According to r2SCAN molecular dynamics, the recoil ejection of WH from the surface of H/W(110) at a coverage of 14.2 atoms/nm² (WH with its shared ligands kicked outward normal to the surface, its W bonded to 10 surface W and 2 surface H atoms, its H atoms making 2 bonds to surface W, W 1.10 Å under the uppermost atom, 0.85 nm², 0 K, one run at 11.74 eV recoil, fragment being the kicked atoms carrying any ligands that held on, minus any that split away) has a kinetic energy of the departing fragment along the normal (at 16.19 fs) of 10.27 eV, a kinetic energy of the departing fragment along the normal (at 31.59 fs) of 8.42 eV, a kinetic energy of the departing fragment along the normal (at 48.69 fs) of 6.87 eV, a kinetic energy of the departing fragment along the normal (at 70.22 fs) of 4.77 eV, a kinetic energy of the departing fragment along the normal (at 94.42 fs) of 3.08 eV and a kinetic energy of the departing fragment along the normal (at 125.22 fs) of 1.97 eV.